DFT results

DFT-PBEsol predicts that SnTi₃C₂Se₂ in P3m1 has a mean atomic volume of 14.8 Å³ per atom.
r²SCAN-L predicts that Sr2Ir in C2/m has a mean atomic volume of 32.0 Å³ per atom.
DFT-PBEsol gives Ba₂ScBiHf₂O₉ in Cmmm a mean atomic volume of 13.9 Å³ per atom.
DFT-PBEsol predicts that Co₃Al₂Se₆ in R3 (parallel spins) has a mean atomic volume of 20.9 Å³ per atom.
SevenNet-0 (machine-learned potential) predicts that Ba₂LiO₂F in R3̄m has a mean atomic volume of 22.8 Å³ per atom.
HISS predicts that TaNb₂MoCo₈ in P3m1 (remark: doubtful: the cell isn't fully relaxed) has a mean atomic volume of 13.4 Å³ per atom.
DFT-PBEsol gives ordered In₁.₅Ga₂.₅C₃ in Pm a mean atomic volume of 14.3 Å³ per atom.
hybrid DFT (HSE06) predicts that MgAl₂GeN₄ in I4̄2m has a mean atomic volume of 11.0 Å³ per atom.
DFT (r2SCAN) gives KZn4As3 in P4/mmm a mean atomic volume of 21.8 Å³ per atom.
DFT (r2SCAN) gives Sc3SbIn2F14 in Imm2 (at 15 GPa) a mean atomic volume of 13.1 Å³ per atom.
DFT-PBEsol gives CoFe3N4 in Pc a mean atomic volume of 9.1 Å³ per atom.
PET-OMat-S (machine-learned potential) gives ordered Ta₀.₆Nb₀.₄C in Immm a mean atomic volume of 11.3 Å³ per atom.